First-principles data

With harmonic transition-state theory on optB88-vdW//rev-vdW-DF2, we obtain for CHCO(ads) → CH(ads) + CO(ads) on Ir(211) (remark: the same calculation in rev-vdW-DF2 missed its lab check on barriers) a log10 of the forward rate constant in s⁻¹ at 200 °C of 9.6, a log10 of the forward rate constant in s⁻¹ at 300 °C of 10.4, a log10 of the forward rate constant in s⁻¹ at 400 °C of 10.9 and a base-10 logarithm of the per-site reverse rate constant in s⁻¹ at 300 °C and unit coverages of -1.7.
With RPBE//r2SCAN+rVV10, we obtain for the reaction O-H* + O-WCl4* → (O)2WCl3* + HCl (later ligand exchange; following O-H* + WCl5 → O-WCl4* + HCl; the grafted W is bonded to one O and one OH of the surface) on amorphous SiO2 with a surface OH concentration of 4.1 per nm² (periodic surface cell, 1.45 nm²) (remark: not checked against measurements; one patch of a glass that a learned potential made) a reaction energy ΔEr to the isolated products of 0.49 eV, a ΔE_rxn (separated products, best site found) of 0.32 eV, a reaction energy, final state = products on the surface before desorption of 0.48 eV and an energy cost of desorbing the gaseous product from the surface of 0.01 eV.
With HSE06-D3(BJ)//r2SCAN+rVV10, we obtain for HfCl4 adsorbed on a full inhibitor layer of benzenethiol (bound by PhSH + OH* → C6H5S* + H2O; 4.2 per nm²), less one molecule per cell, on OH-terminated amorphous HfO2 (6.7 OH nm⁻²) (simulation cell cross-section 1.19 nm²) (remark: not checked against measurements; one patch of a glass that a learned potential made) an adsorption energy of the intact molecule, negative when bound of -1.59 eV.
Calculations on a Zn atom (bonded to 4 O; 3.61 Å from the defect) at an O vacancy (charge +2; the missing O was bonded to 4 Zn; nearest metals Zn at 1.7 Å, Zn at 2.1 Å, Zn at 2.9 Å, Zn at 2.9 Å and Zn at 3.0 Å) in amorphous indium-zinc oxide (1:5 In:Zn) with HSE06 on r2SCAN geometries (remark: such values missed their lab check; a learned potential made the glass; the sign means little, as η is near 1) yield a C_Q(⁶⁷Zn) of 24.7 MHz.
With ωB97M-V//ωB97X-D3(BJ), we obtain for gaseous WF2(OH) (name: difluoro(hydroxo)tungsten) (remark: a ground state's spin is unsure; spin-contaminated) an energy of the optimised cation relative to the vertically ionised molecule of -0.86 eV.
Calculations on the elementary step AlI3* + ScI3* → AlI4* + ScI2* on Al/Sc-terminated Al3Sc(111) with rev-vdW-DF2 (remark: this method missed its lab check; the barrier may be too low, as DFT didn't follow the whole path; only an estimate, as no saddle converged; the top lies below the separated reactants or products) yield an activation barrier from reactants adsorbed at infinite separation of 0.96 eV.
Calculations on a vacancy of B in free-standing monolayer h-BN with r2SCAN+rVV10 with spin–orbit coupling (remark: the conduction band edge is a weakly bound state; such values missed their lab check) yield a (0/-1) acceptor level below the conduction band of 3.48 eV and a (-1/-2) double acceptor level below the conduction band of -0.36 eV.
With r2SCAN+rVV10, we obtain for wurtzite Al0.75Sc0.25N with La on 16.7% of the cation sites ((0001) film at +3% biaxial strain, one quasi-random Al28Sc12La8N48 cell, uniform polarization reversal through the layered hexagonal structure) (remark: not checked against measurements) a polarisation switching barrier of 184.5 meV per formula unit, a ΔE(reversed − initial), same dopant site occupancy of 0.1 meV per formula unit and a half the switched polarization along c of 87.4 μC cm⁻².
Calculations on a B atom (in BH2; bonded to 2 H, and to O of the surface) of reacted B2H6 (split into B2H5 (on Mo and O) and H (on Mo)) on Mo(110), with half a layer of O in threefold hollows (2×1) (coverage 0.89 per nm²) with r2SCAN+rVV10 (remark: other products may be lower) yield a length of the B–H bond of 1.20 Å, a r(B_ads–O_surf) of 1.46 Å and a vertical position with respect to the top non-H surface atom prior to adsorption of 1.6 Å.
Calculations on substitutional Sn on one Si site 2.5 Å below the Si-terminated (112) surface of tetragonal WSi2 with rev-vdW-DF2 (remark: this method missed its lab check on pure metals) yield a substitutional energy of Sn at the Si site (reference states: crystalline α-Sn and Si) of 2.29 eV and an energy of segregation from the corresponding site 4.4 Å deep to this site (negative if favorable) of 0.29 eV.
With transition-state theory on ωB97M-V//PBE0-D3(BJ), we obtain for the gas-phase reaction ZnF2 + H2O → ZnF(OH) + HF (remark: not checked against measurements; the saddle lies below the separated products; the reactants first form a complex; the barrier from the reactants' complex may be much higher) a common logarithm of the pseudo-unimolecular rate constant in s⁻¹ at 200 °C with the co-reactant at 100 Pa of 4.7, a common logarithm of the pseudo-unimolecular rate constant in s⁻¹ at 300 °C with the co-reactant at 100 Pa of 4.8 and a common logarithm of the pseudo-unimolecular rate constant in s⁻¹ at 400 °C with the co-reactant at 100 Pa of 4.6.
Calculations on one H2 molecule in amorphous MgSiO3 (at one cell's bottleneck, in a ring of 2 Mg, 2 Si and 4 O atoms, centred 1.8 Å from the nearest atom of the undisturbed glass, closest contact H to Mg 1.86 Å) with transition-state theory on r2SCAN+rVV10 (remark: not checked against measurements; a learned potential made the glass; a lower path may be missing; uncertain by an order of magnitude or more; a real film may be far more permeable) yield a cell-specific log10 permeability (mol/(m s Pa), dilute gas, T = 25 °C) of -41.1, a cell-specific log10 permeability (mol/(m s Pa), dilute gas, T = 200 °C) of -31.0, a cell-specific log10 permeability (mol/(m s Pa), dilute gas, T = 400 °C) of -25.9 and a cell-specific log10 permeability (mol/(m s Pa), dilute gas, T = 900 °C) of -20.7.
With r²SCAN, we obtain for wurtzite-structure Al0.75Sc0.25N with 8.33% of its cation sites occupied by La ((0001) film, -3% biaxial strain, one Al32Sc12La4N48 SQS, single-domain) (remark: not checked against measurements) a stiffness matrix element C11 of 294 GPa, a stiffness matrix element C12 of 165 GPa, a stiffness matrix element C13 of 120 GPa, a stiffness matrix element C33 of 273 GPa and a stiffness matrix element C44 of 66 GPa.
Calculations on t-Hf0.75Zr0.25O2:Sc (P42/nmc) with 6.25% Sc on the cation sublattice and 1.56% charge-compensating V_O on the O sublattice (cell and ions relaxed to zero stress, single Hf23Zr7Sc2O63 SQS cell) with r2SCAN+rVV10 yield a CN_eff(O) of 3.4 and a mean bond length at O sites of 2.145 Å.
Calculations on polar o-ZrO2 with 12.5% of the cations replaced by Dy and 3.12% of the O sites left vacant as compensation (fully relaxed, one Zr28Dy4O62 special quasirandom structure (SQS), single-domain, x_1 along the long axis and x_3 along P, with P referenced to fluorite) with r²SCAN (remark: not checked against measurements; a more distorted form of the stress-free polar phase is lower) yield a piezoelectric modulus e33 of -0.90 C/m2, a piezoelectric modulus e31 of -0.63 C/m2, a piezoelectric modulus e32 of -1.21 C/m2, a piezoelectric modulus e15 of -0.02 C/m2 and a piezoelectric modulus e24 of 0.78 C/m2.
With r²SCAN, we obtain for an O atom (bonded to 2 In and 1 Ga; 3.98 Å from the defect) at interstitial H (charge +1; as a hydroxyl; nearest metals Ga at 2.4 Å, In at 2.5 Å, Ga at 2.6 Å, In at 2.7 Å and Ga at 2.8 Å) in amorphous indium-gallium oxide (1:2 In:Ga) (remark: not checked against measurements; a learned potential made the glass; without the cell's charged background, about 0.2 eV higher per unit of positive charge; with the core hole its sign may differ) an O 1s binding energy shift in the initial-state approximation, relative to the O mean in the pristine film of -0.20 eV and an initial-state O 1s core-level binding energy shift relative to the same atom in the defect-free structure of 0.12 eV.